Calculated properties

We ran PET-OMat-S (machine-learned potential) on Ti incorporated on the Bi sublattice (TiBi) in monoclinic LaIn2BiTe4 [P2/m] (on 1 of 4 sublattice sites) and found that its substitution energy E_sub is -0.6 eV.

We ran r2SCAN on a (100)-oriented surface of orthorhombic Ti2RuNiGe2 [Pmn2_1] (11.4 Å thick film) and found that its workfunction is 4.4 eV.

When Pb8SSe6Te [Cmmm] is calculated with HSE06, the theoretical widest gap in the density of states around E_F is 0.743 eV and the theoretical energy of the lowest unoccupied state relative to the highest occupied state is 0.743 eV.

When a neutral missing Sn atom (VSn) in rhombohedral Pd5Sn [R32] (24-atom cell, Sn-rich growth conditions) is calculated with PET-MAD-S 1.6 (machine-learned potential), the E_form is 3.5 eV.

When Ga incorporated on the Al sublattice (GaAl) (next to 3 Ni and 3 Pd) in trigonal Zr2PdNi3Al2 [P3m1] (on 1 of 8 sublattice sites) is calculated with MACE-MPA-0 (machine-learned potential), the substitution energy E_sub is 0.2 eV.

When orthorhombic ThTlAuSe3 [Cmcm] is calculated with TM, the median photon energy hν for optical transitions is 3.991 eV.

We ran r2SCAN on Ga incorporated on the Si sublattice (GaSi) in orthorhombic Ir2Si [Pnma] (on 1 of 8 sublattice sites) and found that its lattice constant a is 5.285 angstrom, its lattice parameter b is 3.996 angstrom, its unit-cell edge length c is 7.680 angstrom, its average bond length at the dopant site (7 nearest neighbors) is 2.536 angstrom and its change in average atomic volume is 0.519 %.

We ran HSE06 on a neutral missing Al atom (VAl) (site 3 of 3) in tetragonal Al5N4P [I-4m2] (50-atom supercell, elemental reference states) (remark: doubtful: it includes the strain energy of another functional's geometry) and found that its E_form is 6.4 eV.

When a (001)-oriented surface of orthorhombic WNiSi [Pnma] (10.4 Å thick film) is calculated with HISS, the theoretical E_g is 0.0 eV.

When hexagonal Ga3P2As [P6_3mc] is calculated with r2SCAN, the lattice constant a is 3.892 angstrom and the unit-cell edge length c is 19.27 angstrom.

When monoclinic Sb2Ga2STe4Se [Cm] is calculated with rev-vdW-DF2, the DOS within ~0.4 eV of E_F is 0.253 states/eV per atom.

We ran PBEsol+D3(BJ) on tetragonal Cs5HF4 [I4/m] and found that its theoretical E_g is 3.3 eV.

We ran LDA on a neutral missing At atom (VAt) in rhombohedral Ca2SbAt [R-3m] (28 atoms per supercell) (remark: doubtful: the moment doesn't fit the electron count, so bands are partly filled on this k-mesh) and found that its M_tot per cell is 0.750 Bohr magnetons and its maximum site-projected spin moment is 0.123 Bohr magnetons.

We ran MACE-MPA-0 (machine-learned potential) on Sn incorporated on the Ti sublattice (SnTi) in L12 titanium trialuminide [Pm-3m] (on 1 of 8 sublattice sites) and found that its substitution energy E_sub is 3.2 eV.

We ran r²SCAN+rVV10 on a (110)-oriented surface of tetragonal MnFe2PdNi2 [P4/mmm] (7.4 Å thick film) and found that its theoretical E_g is 0.0 eV.

We ran TASK on Au incorporated on the Ag sublattice (AuAg) in tetragonal AgCu6 [I4/mmm] (on 1 of 5 sublattice sites) and found that its DOS within ~0.4 eV of E_F is 0.261 states/eV per atom.